Simulation summary

Q: What does HISS give for half-Heusler MgPtSb [F-43m]?
A: The N(E) within ~0.4 eV of E$_F$ is 0.360 states/eV per atom.

Q: What does r2SCAN give for NbWSi [Pnma] (with the lattice vectors of HfWSi)?
A: The N(E) within ~0.4 eV of E$_F$ is 0.617 states/eV per atom.